formula & space group & functional & mean electron mass [m_e] \\
\hline
MoSeTe & R3m & rev-vdW-DF2 & 0.59 \\
Al3GaInN5 & R3m & mBJ & 0.35 \\